We ran PBEsol (partly with r2SCAN force constants) + T-matrix and Boltzmann transport on Ga on In's site in bixbyite In2O3 (Ia-3) (S6-symmetric In site, neutral) (remark: the same calculation in r2SCAN missed its lab check) and found that its threshold defect concentration (lowering the lattice thermal conductivity at 300 K by 10%) is 4.5e+20 cm⁻³. When the solution-phase equilibrium C4H5NO4²⁻ + [Ni(H2O)6]²⁺ ⇌ [Ni(C4H5NO4)(H2O)3]⁰ + 3 H2O (solvent: water) (ligand, in any protonation state: L-aspartate) is calculated with ωB97M-V/C-PCM//B3LYP-D4 with no outer waters (remark: the same calculation in ωB97M-V/SMD missed its lab check), the log10 of the binding constant at 25 °C is 29.9. We ran r2SCAN meta-GGA on P substituting for Si at the (011) twin boundary in MnP-type NiSi (one solute atom per 0.66 nm²) (remark: not checked against measurements) and found that its segregation energy from a substitutional site in bulk NiSi (negative if bound) (most stable site) is -0.11 eV. When the gas-phase reaction MoOF4 + SiH(OSiH3)3 → MoO(Si(OSiH3)3)F3 + HF (second reactant: a molecular model of a hydride; surface modeled: silica) is calculated with transition-state theory with Eckart tunneling on PBE0-D3(BJ)//ωB97X-D3(BJ) (remark: not checked against measurements; another of the model's groups binds in the highest saddle, which may lie too low), the log10 of the rate constant in cm³ molecule⁻¹ s⁻¹ (100 °C, high-pressure limit) is -37.1, the log10 of the rate constant in cm³ molecule⁻¹ s⁻¹ (200 °C, high-pressure limit) is -32.5, the log10 of the rate constant in cm³ molecule⁻¹ s⁻¹ (300 °C, high-pressure limit) is -29.5 and the log10 of the rate constant in cm³ molecule⁻¹ s⁻¹ (400 °C, high-pressure limit) is -27.3. We ran r2SCAN-D4//ωB97X-D3(BJ) on gaseous SeI4 (name: selenium tetraiodide) (remark: not checked against measurements) and found that its vertical ionization energy is 8.30 eV, its adiabatic ionization energy (the cation is rearranged) is 7.61 eV and its adiabatic electron affinity (the anion is rearranged) is 3.85 eV. When untwisted double-layer MoSe2 with staggered AbA BcB stacking order (anion sites in capitals, lowest plane first, at a biaxial strain of -4%) is calculated with rev-vdW-DF2 (remark: not checked against measurements; sensitive to the choice of valence shells), the interlayer spacing between the facing atomic planes is 3.233 Å. When one H2O molecule in amorphous La2O3 (at one cell's lowest site, centred 2.45 Å from the nearest atom of the undisturbed glass, closest contact H to O 1.51 Å, at rest) is calculated with r2SCAN+rVV10 (remark: a learned potential made the glass; bonds of the glass change; for the intact gas, which may also react with the glass; the energy may include a settling of the glass), the Bader charge of the molecule is -0.09 e, the longest bond length in the molecule is 1.033 Å, the largest displacement of an atom of the glass is 1.32 Å and the strain energy of the glass is 0.68 eV. When the gas-phase ion-pair formation e⁻ + CF3OCHF2 → CHF2O⁻ + CF3⁺ + e⁻ (parent molecule: difluoromethyl trifluoromethyl ether) is calculated with B2GP-PLYP-D3(BJ)//ωB97X-D3(BJ) (remark: not checked against measurements), the thermochemical threshold energy at 0 K is 9.67 eV. We ran r2SCAN+rVV10//rev-vdW-DF2 on the surface reaction P(CH3)2_ads → PCH3_ads + CH3_ads at the Al-terminated (001) surface of θ-CuAl2 (remark: not checked against measurements) and found that its reaction energy (each species adsorbed separately) is -0.48 eV. We ran r2SCAN+rVV10 on a surface Co atom (bonded to 9 Co, and to Cl of the adsorbate; 0.1 Å above the adsorbate-free surface's top heavy atom; one of 5 alike) beside reacted SiCl4 (split into Cl2Si (on Co) and 2 × Cl (on Co)) on clean Co(0001) surface (adsorbate coverage of 1.19 per nm²) (remark: other products may be lower) and found that its shortest bond length Co-Co is 2.42 Å, its longest bond length Co-Co is 2.50 Å and its bond length Co-Cl (to the adsorbate) is 2.33 Å. We ran harmonic transition-state theory on RPBE//rev-vdW-DF2 on the decomposition of chemisorbed or physisorbed CH3CHCH to surface-bound CH2CHCH and H on Hf/N-terminated HfN(100) (remark: the program warned about an electronic state) and found that its log10 of the forward rate constant in s⁻¹ (200 °C) is -1.8, its log10 of the forward rate constant in s⁻¹ (300 °C) is 0.5, its log10 of the forward rate constant in s⁻¹ (400 °C) is 2.2 and its log10 of the backward rate constant in s⁻¹ (300 °C, per site at unit coverages) is -0.2. When acetylacetone (enol) adsorbed on fluorinated wurtzite ZnO(10-10), with 11.9 F per nm² (non-dissociative adsorption, θ = 0.75 nm⁻²) is calculated with RPBE-D3//r2SCAN+rVV10 (remark: not checked against measurements; the surface is metastable, as it has a lower form; at best metastable, as a reacted form is lower in r2SCAN+rVV10; a bond of the surface opens), the adsorption energy (negative if bound) is -0.98 eV.